{"formula": "CaCu₃Ga₂Sb₂O₁₂", "sg": "Pn3̄", "case": "neutral vacant O site, O-rich regime", "xc": "r2SCAN", "E_form [eV]": 3.78}
{"formula": "BaPt2S3", "sg": "P41212", "case": "neutral S vacancy, S-rich", "xc": "HSE06", "E_form [eV]": 2.78}
{"formula": "Pb₃Bi₂Te₆", "sg": "R3̄m", "case": "neutral vacant Te site, Te-rich regime", "xc": "r2SCAN+rVV10", "E_form [eV]": 1.93}
{"formula": "X1-lanthanum oxyorthosilicate", "case": "neutral vacant La site, La-rich regime", "xc": "r2SCAN", "E_form [eV]": 12.87}
{"formula": "orthorhombic BiSbSe₃", "case": "neutral vacant Sb site, Sb-rich regime", "xc": "r2SCAN+rVV10", "E_form [eV]": 2.34}
{"formula": "ErCu₄Ag", "sg": "F4̄3m", "case": "neutral vacant Cu site, Cu-rich regime", "xc": "r2SCAN+rVV10", "E_form [eV]": 1.21}
{"formula": "IrS₄", "sg": "P2₁/m", "case": "neutral vacant S site, S-rich regime", "xc": "r2SCAN+rVV10", "E_form [eV]": -0.51}
{"formula": "Rb2K2OBr2", "sg": "I4/mmm", "case": "neutral Br vacancy, Br-rich", "xc": "r2SCAN+rVV10", "E_form [eV]": 4.29}
{"formula": "Ba₄Hf₃O₁₀", "sg": "I4/mmm", "case": "neutral vacant O site, O-rich regime", "xc": "r2SCAN", "E_form [eV]": 6.75}
{"formula": "La₂Rh₃Ga₉", "sg": "C2/c", "case": "neutral vacant Ga site, Ga-rich regime", "xc": "r2SCAN", "E_form [eV]": 1.74}
{"formula": "K₄HfSe₄", "sg": "P4₂/nmc", "case": "neutral vacant Se site, Se-rich regime", "xc": "r2SCAN+rVV10", "E_form [eV]": 4.66}
{"formula": "Cu₃GeTe₄", "sg": "I4̄2m", "case": "neutral vacant Te site, Te-rich regime", "xc": "r2SCAN+rVV10", "E_form [eV]": 2.16}
{"formula": "ThRhIn", "sg": "P6̄2m", "case": "neutral vacant Th site, Th-rich regime", "xc": "r2SCAN", "E_form [eV]": 3.35}
{"formula": "U₃Zr₅N₈", "sg": "R3̄m", "case": "neutral vacant N site, N-rich regime", "xc": "r2SCAN", "E_form [eV]": 4.16}
{"formula": "Y₂PdGa", "sg": "Pmma", "case": "neutral vacant Ga site, Ga-rich regime", "xc": "r2SCAN", "E_form [eV]": 2.10}
{"formula": "Y2ZnSe", "sg": "Cmcm", "case": "neutral Se vacancy, Se-rich", "xc": "r2SCAN", "E_form [eV]": 4.72}
{"formula": "CaMnSnO4", "sg": "Pnma", "case": "neutral O vacancy, O-rich", "xc": "r2SCAN+U", "E_form [eV]": 3.63}
{"formula": "LaHfPt", "sg": "P4/nmm", "case": "neutral vacant La site, La-rich regime", "xc": "r2SCAN", "E_form [eV]": 2.48}
{"formula": "Ba₂GeTe₄", "sg": "P2₁/m", "case": "neutral vacant Te site, Te-rich regime", "xc": "r2SCAN+rVV10", "E_form [eV]": 1.10}
{"formula": "Na₂SnSe₃", "sg": "P2₁/c", "case": "neutral vacant Se site, Se-rich regime", "xc": "r2SCAN", "E_form [eV]": 1.12}
{"formula": "La₂ZrSe₅", "sg": "Pnma", "case": "neutral vacant La site, La-rich regime", "xc": "r2SCAN", "E_form [eV]": 7.28}
{"formula": "InAsSe", "sg": "P2₁/m", "case": "neutral vacant In site, In-rich regime", "xc": "r2SCAN+rVV10", "E_form [eV]": 2.91}
{"formula": "Ca₃Ag₃Ga₈", "sg": "Immm", "case": "neutral vacant Ga site, Ga-rich regime", "xc": "r2SCAN", "E_form [eV]": 1.42}
{"formula": "AgCuGa₂O₄", "sg": "P6̄m2", "case": "neutral vacant O site, O-rich regime", "xc": "r2SCAN", "E_form [eV]": 4.25}
{"formula": "Sc₂AsSe", "sg": "P6₃/mmc", "case": "neutral vacant Se site, Se-rich regime", "xc": "r2SCAN", "E_form [eV]": 4.80}
{"formula": "Y₂AgSe", "sg": "Cmcm", "case": "neutral vacant Ag site, Ag-rich regime", "xc": "r2SCAN+rVV10", "E_form [eV]": 1.26}
{"formula": "Mn₂Mo₃O₈", "sg": "P6₃mc", "case": "neutral vacant O site, O-rich regime", "xc": "r2SCAN", "E_form [eV]": 4.72}
{"formula": "Bi₆TeO₁₂", "sg": "R3̄", "case": "neutral vacant O site, O-rich regime", "xc": "r2SCAN", "E_form [eV]": 2.39}
{"formula": "Zr₃ZnN", "sg": "Cmcm", "case": "neutral vacant N site, N-rich regime", "xc": "r2SCAN", "E_form [eV]": 4.97}
{"formula": "MgSb₂Te₄", "sg": "R3̄m", "case": "neutral vacant Te site, Te-rich regime", "xc": "r2SCAN+rVV10", "E_form [eV]": 1.84}
{"formula": "ordered Hg₀.₂₅Zn₀.₇₅Te", "sg": "I4̄2m", "case": "neutral vacant Te site, Te-rich regime", "xc": "r2SCAN+rVV10", "E_form [eV]": 2.22}
{"formula": "norbergite-type Fe₃BO₆", "case": "neutral vacant Fe site, Fe-rich regime", "xc": "r2SCAN+U", "E_form [eV]": 7.37}